First-principles data

HfO2:(Y,Nb) in the polar Pca2₁ phase, on 12.5% and 12.5% of cation sites respectively, fully relaxed Hf24Y4Nb4O64 supercell, one special quasi-random structure
functional: DFT-PBEsol
remark: not checked against measurements
BH: 200 GPa
polycrystalline shear modulus in the Hill approximation: 103 GPa

polar orthorhombic (space group No. 29, Pca2_1) HfO2 containing W on 12.5% of cation sites and compensating cation-site vacancies on 6.25% of cation sites, fully relaxed Hf26W4O64 supercell, one special quasi-random structure
functional: DFT-r2SCAN
remark: not checked against measurements; uncertain, as one strain is very soft
BH: 143 GPa
polycrystalline shear modulus in the Hill approximation: 71 GPa

ZrO2:(Ca,Mo) in the polar Pca2₁ phase, on 3.12% and 3.12% of cation sites respectively, fully relaxed Zr30CaMoO64 supercell, one special quasi-random structure
functional: r2SCAN+rVV10
remark: not checked against measurements
BH: 192 GPa
polycrystalline shear modulus in the Hill approximation: 103 GPa

silicon-doped ZrO2 in the polar Pca2_1 phase, Si on 6.25% of cation sites, fully relaxed Zr30Si2O64 supercell, one special quasi-random structure
functional: DFT (LDA)
remark: not checked against measurements; uncertain, as one strain is very soft
BH: 203 GPa
polycrystalline shear modulus in the Hill approximation: 82 GPa

tetragonal (P42/nmc) phase of HfO2 doped with Yb on 6.25% of cation sites, with 1.56% of the O sites vacant for charge compensation, fully relaxed Hf30Yb2O63 supercell, one special quasi-random structure
functional: r2SCAN+rVV10
remark: not checked against measurements
BH: 205 GPa
polycrystalline shear modulus in the Hill approximation: 67 GPa

m-phase ZrO2 (P21/c) containing aluminum at 12.5% and molybdenum at 6.25% of all cations, fully relaxed Zr26Al4Mo2O64 supercell, one special quasi-random structure
functional: r2SCAN+rVV10
remark: not checked against measurements; the monoclinic phase is strongly distorted
BH: 188 GPa
polycrystalline shear modulus in the Hill approximation: 78 GPa

La,Sc-codoped polar orthorhombic (Pca2_1) Hf0.5Zr0.5O2 with La on 3.12% and Sc on 3.12% of the cation sites and compensating vacancies on 1.56% of the O sites, fully relaxed Hf15Zr15LaScO63 supercell, one special quasi-random structure
functional: DFT-PBEsol
remark: not checked against measurements
BH: 204 GPa
polycrystalline shear modulus in the Hill approximation: 101 GPa

La-doped, O-deficient Pca2_1 HfO2 with La on 6.25% of cation sites and O vacancies on 1.56% (charge-compensating) plus 1.56% (uncompensated) of the O sites, fully relaxed Hf30La2O62 supercell, one special quasi-random structure
functional: DFT-PBEsol
remark: not checked against measurements; the gap is narrow, which makes responses unsure
BH: 200 GPa
polycrystalline shear modulus in the Hill approximation: 101 GPa

Hf0.5Zr0.5O2:(La,Ta) in the polar Pca2₁ phase, on 6.25% and 6.25% of cation sites respectively, fully relaxed Hf14Zr14La2Ta2O64 supercell, one special quasi-random structure
functional: r2SCAN+rVV10
remark: not checked against measurements
BH: 208 GPa
polycrystalline shear modulus in the Hill approximation: 106 GPa

3.12 cat.% Ca-doped tetragonal Hf0.5Zr0.5O2 (P42/nmc) with 1.56% compensating plus 3.12% uncompensated vacancies on the O sites, fully relaxed Zr16Hf15CaO61 supercell, one special quasi-random structure
functional: r2SCAN+rVV10
remark: not checked against measurements
BH: 194 GPa
polycrystalline shear modulus in the Hill approximation: 56 GPa

ZrO2:(Y,Nb) in the polar Pca2₁ phase, on 6.25% and 6.25% of cation sites respectively, fully relaxed Zr28Y2Nb2O64 supercell, one special quasi-random structure
functional: DFT-PBEsol
remark: not checked against measurements
BH: 201 GPa
polycrystalline shear modulus in the Hill approximation: 100 GPa

t-HfO2 (space group P42/nmc) with 75% Zr placed in adjacent cation planes in turn, the planes perpendicular to c of the polar phase, Zr24Hf8O64 periodic cell, no epitaxial constraint, relaxed lattice
functional: r2SCAN+rVV10
remark: not checked against measurements
BH: 199 GPa
polycrystalline shear modulus in the Hill approximation: 77 GPa

La-doped polar orthorhombic HfO2 (Pca2₁) with La on 6.25% of cation sites and charge-compensating vacancies on 1.56% of O sites, fully relaxed Hf30La2O63 supercell, one special quasi-random structure
functional: r2SCAN+rVV10
remark: not checked against measurements
BH: 210 GPa
polycrystalline shear modulus in the Hill approximation: 107 GPa

polar orthorhombic (Pca21) Hf0.5Zr0.5O2 with Y on 12.5% of the cation sites and Nb on 12.5% of the cation sites, stress-free, one quasi-random Hf12Zr12Y4Nb4O64 cell
functional: DFT-HSE06
remark: not checked against measurements
BH: 171 GPa
polycrystalline shear modulus in the Hill approximation: 98 GPa

tetragonal (P42/nmc) phase of HfO2 doped with Yb on 18.8% of cation sites, with 4.69% of the O sites vacant for charge compensation, fully relaxed Hf26Yb6O61 supercell, one special quasi-random structure
functional: r2SCAN+rVV10
remark: not checked against measurements; the tetragonal cell is distorted, and is tetragonal only on average; nearer to cubic than to tetragonal
BH: 215 GPa
polycrystalline shear modulus in the Hill approximation: 81 GPa

Dy-doped polar orthorhombic Hf0.5Zr0.5O2 (Pca2₁) with Dy on 18.8% of cation sites and charge-compensating vacancies on 4.69% of O sites, fully relaxed Hf13Zr13Dy6O61 supercell, one special quasi-random structure
functional: DFT-HSE06
remark: not checked against measurements; the polar phase is strongly distorted; a more distorted form of the stress-free polar phase is lower; uncertain, as one strain is very soft
BH: 193 GPa
polycrystalline shear modulus in the Hill approximation: 83 GPa

polar orthorhombic (Pca21) HfO2 with Nb on 3.12% of the cation sites and N on 1.56% of the anion sites, stress-free, one quasi-random Hf31NbO63N cell
functional: DFT-PBEsol
remark: not checked against measurements
BH: 220 GPa
polycrystalline shear modulus in the Hill approximation: 113 GPa

Sb-doped polar orthorhombic Hf0.5Zr0.5O2 (Pca2₁) with Sb on 6.25% of cation sites and charge-compensating vacancies on 1.56% of O sites, fully relaxed Hf15Zr15Sb2O63 supercell, one special quasi-random structure
functional: DFT (LDA)
remark: not checked against measurements
BH: 213 GPa
polycrystalline shear modulus in the Hill approximation: 105 GPa

polar orthorhombic (Pca21) HfO2 with N on 1.56% of the anion sites and F on 1.56% of the anion sites, Hf32O62NF periodic cell, no epitaxial constraint, relaxed lattice
functional: r2SCAN+rVV10
remark: not checked against measurements
BH: 230 GPa
polycrystalline shear modulus in the Hill approximation: 120 GPa

polar orthorhombic (Pca21) ZrO2 with Al on 6.25% of the cation sites, compensating vacancies on 1.56% of the O sites and uncompensated vacancies on 3.12% of the O sites, stress-free, one quasi-random Zr30Al2O61 cell
functional: DFT-PBEsol
remark: not checked against measurements
BH: 199 GPa
polycrystalline shear modulus in the Hill approximation: 86 GPa

Sn-doped polar orthorhombic (Pca2_1) Hf0.5Zr0.5O2 with Sn on 6.25% of the cation sites and uncompensated vacancies on 3.12% of the O sites, fully relaxed Hf15Zr15Sn2O62 supercell, one special quasi-random structure
functional: DFT-r2SCAN
remark: not checked against measurements
BH: 187 GPa
polycrystalline shear modulus in the Hill approximation: 99 GPa

tetragonal (P42/nmc) phase of HfO2 doped with Cr on 6.25% of cation sites, with 1.56% of the O sites vacant for charge compensation, fully relaxed Hf30Cr2O63 supercell, one special quasi-random structure
functional: r2SCAN+rVV10
remark: not checked against measurements; the tetragonal cell is distorted, and is tetragonal only on average
BH: 187 GPa
polycrystalline shear modulus in the Hill approximation: 51 GPa

HfO2:(Ba,Nb) in the polar Pca2₁ phase, on 3.12% and 6.25% of cation sites respectively, fully relaxed Hf29Nb2BaO64 supercell, one special quasi-random structure
functional: DFT-HSE06
remark: not checked against measurements
BH: 198 GPa
polycrystalline shear modulus in the Hill approximation: 107 GPa

N-doped monoclinic HfO2 (P21/c) with N on 9.38% of anion sites and charge-compensating vacancies on 4.69% of O sites, Hf32O55N6 periodic cell, no epitaxial constraint, relaxed lattice
functional: r2SCAN+rVV10
remark: not checked against measurements
BH: 222 GPa
polycrystalline shear modulus in the Hill approximation: 100 GPa

cerium-doped ZrO2 in the polar Pca2_1 phase, Ce on 18.8% of cation sites, fully relaxed Zr26Ce6O64 supercell, one special quasi-random structure
functional: DFT-HSE06
remark: not checked against measurements
BH: 203 GPa
polycrystalline shear modulus in the Hill approximation: 93 GPa

La,Ga-codoped polar orthorhombic (Pca2_1) Hf0.5Zr0.5O2 with La on 6.25% and Ga on 6.25% of the cation sites and compensating vacancies on 3.12% of the O sites, fully relaxed Hf14Zr14La2Ga2O62 supercell, one special quasi-random structure
functional: DFT (LDA)
remark: not checked against measurements
BH: 204 GPa
polycrystalline shear modulus in the Hill approximation: 94 GPa

ZrO2:Ge (3.12 cat%) in the monoclinic P21/c phase, fully relaxed Zr31GeO64 supercell, one special quasi-random structure
functional: r2SCAN+rVV10
remark: not checked against measurements
BH: 178 GPa
polycrystalline shear modulus in the Hill approximation: 86 GPa

Hf0.5Zr0.5O2:(Ga,Ta) in the polar Pca2₁ phase, on 6.25% and 6.25% of cation sites respectively, fully relaxed Hf14Zr14Ga2Ta2O64 supercell, one special quasi-random structure
functional: DFT-r2SCAN
remark: not checked against measurements
BH: 191 GPa
polycrystalline shear modulus in the Hill approximation: 101 GPa

polar orthorhombic (Pca21) HfO2 with Al on 12.5% of the cation sites and compensating vacancies on 3.12% of the O sites, with the dopants clustered on neighbouring sites, stress-free, Hf28Al4O62 cell
functional: DFT-r2SCAN
remark: not checked against measurements
BH: 188 GPa
polycrystalline shear modulus in the Hill approximation: 97 GPa

polar orthorhombic (Pca21) Hf0.5Zr0.5O2 with Ga on 3.12% of the cation sites and Ta on 3.12% of the cation sites, stress-free, one quasi-random Hf15Zr15GaTaO64 cell
functional: DFT-HSE06
remark: not checked against measurements
BH: 202 GPa
polycrystalline shear modulus in the Hill approximation: 108 GPa

polar orthorhombic ZrO2 (space group Pca2_1) with 6.25% of the cations replaced by Gd and 3.12% of the anions replaced by F, fully relaxed Zr30Gd2O62F2 supercell, one special quasi-random structure
functional: DFT-r2SCAN
remark: not checked against measurements
BH: 199 GPa
polycrystalline shear modulus in the Hill approximation: 100 GPa

tetragonal (P42/nmc) phase of HfO2 doped with Sc on 18.8% of cation sites, with 4.69% of the O sites vacant for charge compensation, fully relaxed Hf26Sc6O61 supercell, one special quasi-random structure
functional: r2SCAN+rVV10
remark: not checked against measurements; the tetragonal cell is distorted, and is tetragonal only on average; nearer to cubic than to tetragonal
BH: 217 GPa
polycrystalline shear modulus in the Hill approximation: 94 GPa